Computed values

Ag₃SeF₂ in Immm / DFT (r2SCAN) / volume 16.8 Å³ per atom
Sr₂ZrNbO₆ in P4/mmm / DFT (r2SCAN) / main component V_zz of the EFG tensor at Sr 0.00 ×10²¹ V/m² / main component V_zz of the EFG tensor at Zr 5.44 ×10²¹ V/m² / (V_xx − V_yy)/V_zz at the Zr site 0.00 / modulus of the zirconium nuclear quadrupole coupling e²Qq/h 23.1 MHz / highest nuclear quadrupole resonance frequency of zirconium 6.94 MHz / main component V_zz of the EFG tensor at Nb -4.21 ×10²¹ V/m²
C₁₂H₂₂BN in P2₁ / hybrid DFT (HSE06) / computed energy band gap 7.70 eV
ScZr₅Zn₄ in P4/mmm / DFT (r2SCAN) / 400–700 nm absorption cross section per volume of a sphere in water in the small-particle limit 14 μm²/μm³ / 700–1350 nm absorption cross section per volume of a sphere in water in the small-particle limit 4.9 μm²/μm³